When aluminum tin oxide (Al2SnO5) [C2/m, No. 12] (temperature: 300, grain: 20) is calculated with Boltzmann equation in PET-MAD, on a structure that the potential relaxed and DFT didn't, the mean phonon thermal conductivity κph at room temperature and 20 nm grain size from the Boltzmann transport equation with a machine-learned interatomic potential is 5.11 W/(m·K).